Calculated properties

Within DFT-r2SCAN, an O atom (bonded to 1 In, 1 Ga and 1 Zn at 1.82 to 2.23 Å) in amorphous In-Ga-Zn-O (In:Ga:Zn = 4:2:3) (defect-free, quenched sample 2) (remark: such values missed their lab check; a learned potential made the glass; the sign means little, as η is near 1) is found to have a quadrupole coupling C_Q of ¹⁷O of 4.76 MHz and a field-gradient asymmetry η of 1.
A Zn atom (bonded to 4 O at 1.93 to 2.03 Å) in amorphous In-Ga-Zn-O (In:Ga:Zn = 1:2:1) (defect-free, quenched sample 3) was studied in DFT-r2SCAN (remark: such values missed their lab check; a learned potential made the glass), where its quadrupole coupling C_Q of ⁶⁷Zn equals 18.4 MHz and its field-gradient asymmetry η equals 0.43.
the clean TiN(100) surface with an adsorbed Fe_4 cluster (lowest heaped or upright form) was studied in r2SCAN+rVV10 (remark: the heaped form may be barely stable, or a saddle), where its shortest Fe-Fe distance within the cluster equals 2.26 Å, its shortest distance to a surface N atom equals 1.83 Å, its net Bader charge on the cluster equals -0.13 e, its net Hirshfeld spin moment on the cluster equals 11.3 μB and its adhesion energy against the free cluster frozen in this shape (positive if bound) equals 4.67 eV.
Within ωB97M-V//ωB97X-D3(BJ) (ωB97X-V for some structures), the gas-phase reaction MoOF4 + Si(OH)2(OSiH3)2 → MoO(OSi(OH)(OSiH3)2)F3 + HF (second reactant: a molecular model of a geminal silanol; surface modeled: silica) is found to have a Eckart tunneling factor at the highest transition state (100 °C) of 1.4, a Eckart tunneling factor at the highest transition state (200 °C) of 1.3, a Eckart tunneling factor at the highest transition state (300 °C) of 1.2 and a Eckart tunneling factor at the highest transition state (400 °C) of 1.1.
the gas-phase dissociative electron attachment e⁻ + FeCpH → FeCp⁻ + H was studied in B2GP-PLYP-D3(BJ)//ωB97X-D3(BJ) (remark: not checked against measurements), where its thermochemical threshold energy at 0 K equals 2.39 eV.
Within ωB97M-V//ωB97X-D3(BJ), gaseous BMe2F (name: fluorodimethylborane) is found to have a vertical ionization energy of 11.18 eV and an adiabatic ionization energy of 10.37 eV.
Within HSE06 on r2SCAN geometries, an In atom (bonded to 5 O; to 6 O without the defect; 2.87 Å from the defect) at an O vacancy holding one H (charge -1; as H on metal; the missing O was bonded to 2 In and 1 Ga; nearest metals In at 1.6 Å, In at 2.0 Å, In at 2.9 Å, In at 3.5 Å and Ga at 3.5 Å) in reduced-density amorphous InGaZnO4 (ρ = 5.24 g cm⁻³) (remark: such values missed their lab check, which had only other elements; a learned potential made the glass; metals trap two of the electrons, and in HSE06 such forms are almost never as stable as charge +1) is found to have a quadrupole coupling C_Q of ¹¹⁵In of 428 MHz.
Nb4CuSi [P4/mcc, no. 124] (r2SCAN structure) was studied in DFT-r2SCAN, where its ballistic conductance per area (across the (001) plane) equals 0.673 ×10¹⁵ S/m², its ballistic conductance per area (across the (100) plane) equals 0.413 ×10¹⁵ S/m², its ballistic conductance per area (across the (110) plane) equals 0.428 ×10¹⁵ S/m², its ballistic conductance per area (across the (101) plane) equals 0.615 ×10¹⁵ S/m² and its ballistic conductance per area (across the (111) plane) equals 0.582 ×10¹⁵ S/m².
Within HSE06 on r2SCAN+rVV10 geometries, ZrO2 with the monoclinic P21/c structure, Al acceptors on 12.5% of the cation sublattice, O-site vacancies (3.12%) providing charge compensation (stress-free, one quasi-random Zr28Al4O62 cell) (remark: not checked against measurements; the polar phase is strongly distorted) is found to have a highest filled level relative to the polar Pca21 phase's (aligned at the anions) of -0.02 eV and a lowest empty level relative to the polar Pca21 phase's (aligned at the anions) of -0.13 eV.
Within LDA on r2SCAN geometries, slip by 1/3[11-20] on (0001) in TaSi2 [P6222] (between atomic planes 2.19 Å apart) (remark: not checked against measurements) is found to have a unstable stacking fault energy (relaxed only along the normal) of 2183 mJ/m².
C at the symmetric (11-21)[1-100] tilt GB in Ru (hcp) (interstitial, 2.39 solute atoms per nm²) was studied in LAK + Landauer transport (remark: the same calculation in r2SCAN missed its lab check on pure metals' clean boundaries), where its specific resistance added to the clean boundary's equals 0.148 fΩ m², its specific resistance equals 0.546 fΩ m², its mean electron reflection probability equals 46.2 % and its Landauer conductance per area equals 0.8457 ×10¹⁵ S/m².
a free-standing (101)-oriented anatase TiO2 film (I41/amd, 6 cation layers thick) (bare) was studied in one-shot HSE06 on r2SCAN+rVV10 orbitals and geometries (remark: this method missed its lab check; the k-mesh can miss a band edge), where its ionisation energy (from the bulk band edge, mean of both faces) equals 8.43 eV.
Within HISS, self-trapped holes (a peroxide at charge +2) in amorphous In-Ga oxide (In:Ga = 2:1) (on atoms within a few Å of an O site at the top of the valence band, originally bonded to Ga at 1.81 Å, In at 2.08 Å, In at 2.14 Å, Fermi level at the conduction band minimum, against the perfect film) (remark: a learned potential made the glass; not checked against measurements, and a related check on crystals missed; one site in one model) is found to have a formation energy (charge +2) of 3.24 eV.
The reaction Ge2H6(g) + H* → GeH3* + GeH4(g) (exchange with a surface group; the molecule's Ge atom gives one of its own H atoms to the leaving group, and takes the surface's) at a surface Si atom on Si0.5Ge0.5(001)-2×1 with H surface coverage, in-plane lattice constant fixed to that of Si (ε = −2.0%) (2.36 nm² cell) was studied in RPBE//r2SCAN+rVV10 (remark: not checked against measurements; a lower path may exist; one random arrangement of the alloy), where its activation barrier (from the adsorbed state) equals 1.43 eV, its transition-state energy (relative to the separated reactants) equals 1.81 eV, its reverse barrier (from the adsorbed products) equals 1.66 eV and its overall barrier (largest rise from any state to a later one, desorption included) equals 1.81 eV.
Within DFT-PBEsol, the band of the Si-O stretch of OH bonded to Si (mixed with the motion of the slab's own bonds; one mode per cell) at the reacting site after the step O-H* + SiPh(OMe)3 → O-SiPh(OMe)2* + MeOH on SiO2 (amorphous, surface OH: 4.1 nm⁻²) (1.5 nm² cell) (remark: one small patch, and a learned potential made the glass; the product may have lower forms) is found to have a mean length of the stretching bonds of 1.614 Å.
Within RPBE//rev-vdW-DF2, dissociation of adsorbed Al(CH3)2F into adsorbed Al(CH3)2 and an adsorbed F atom on Al-terminated γ-TiAl(110) (remark: this method puts whole depositions too far uphill) is found to have a reaction energy (each species adsorbed separately) of 0.58 eV.
B_{i} in ferroelectric LiNbO3 (with the pure elements as reservoirs) was studied in r2SCAN with HSE06 band edges (remark: a lower state may be missing; not checked against measurements), where its formation energy with Fermi level in mid gap equals -3.63 eV and its most stable charge with Fermi level in mid gap equals 3 e.
When Ni2Si (Pnma) is measured, the work function is 4.9 eV. Within optB88-vdW//rev-vdW-DF2, the (111) face of Ni2Si [Pnma, no. 62] (outer planes as cut: Ni/Ni/Ni/Ni at depths of 0.0/0.2/0.3/0.5 Å, axes: 5.0 × 3.7 × 7.0 Å) (remark: not checked against measurements) is found to have a work function of 5.0 eV.
An O atom (of a hydroxyl; neighbours In at 2.24 Å (which has 5 O), In at 2.29 Å (6 O), In at 2.34 Å (6 O); H at 0.974 Å; 0.97 Å from the defect) at interstitial H (charge +1; as a hydroxyl; nearest metals In at 2.6 Å, In at 2.7 Å, In at 2.8 Å, Ga at 3.0 Å and In at 3.2 Å) in amorphous In-Ga-Zn-O (In:Ga:Zn = 10:1:1) (1 eV broadening, energy scale calibrated to ZnO's measured peak) was studied in r2SCAN with a full core hole (remark: such values missed their lab check; a learned potential made the glass), where its onset of the O K-edge absorption (where the cross-section reaches 0.25 Mb) equals 533.56 eV, its centroid of the O K-edge absorption (over 528 to 548 eV) equals 538.80 eV, its peak energy of the O K-edge absorption (1st of 2 peaks) equals 535.7 eV and its peak energy of the O K-edge absorption (2nd of 2 peaks) equals 541.5 eV.
An O atom (bonded to 3 Ga at 1.87 to 1.92 Å) in amorphous Ga2O3 (defect-free, quenched sample 3) was studied in HSE06 on r2SCAN geometries (remark: such values missed their lab check; a learned potential made the glass), where its quadrupole coupling C_Q of ¹⁷O equals 4.48 MHz.
the gas-phase reaction [ZnH(NH2)]2 → 2 ZnH(NH2) was studied in ωB97M(2)//PBE0-D3(BJ) (remark: not checked against measurements), where its dissociation enthalpy at 298 K equals 135.7 kJ/mol.
Within PBE0-D3(BJ)//ωB97X-D3(BJ), the gas-phase dissociation RhCp(C2Me2)(CO) → Rh(C2Me2)(CO) + Cp (C2Me2: 2-butyne) (remark: not checked against measurements) is found to have a bond dissociation energy at 0 K of 3.32 eV.
the C11b MoSi2(110)/Cl/C11b MoSi2(110) junction with 2.8 Cl atoms/nm² (listed from the bottom up, close-packed rows parallel) was studied in LAK + Landauer transport (remark: the same calculation in r2SCAN missed its lab check on sharp joins of pure metals; an idealized interface; sensitive to the cell, as the crystal has few channels), where its specific resistance equals 8.68 fΩ m², its mean electron reflection probability equals 47.5 % and its Landauer conductance per area equals 0.05471 ×10¹⁵ S/m².
Within PBEsol ΔSCF on HSE06 geometries, an O atom (bonded to 1 H at 1.04 Å and 2 Si at 1.73 Å; bonded to the added H; 4.2 Å into the amorphous SiO2 from the interface) at interstitial H (charge +1; 4.7 Å into the amorphous SiO2 from the interface) in a stack of SiO2 on Si(001) under 1.5% biaxial tension (remark: atoms' shifts narrowly missed their lab check; one small model of the interface) is found to have a core-level O 1s binding-energy shift (relative to the mean line inside the amorphous SiO2 without the defect) of 2.72 eV, an initial-state part of the O 1s shift (relative to the mean line inside the amorphous SiO2 without the defect) of 2.88 eV and a final-state (screening) part of the O 1s shift (relative to the mean line inside the amorphous SiO2 without the defect) of -0.16 eV.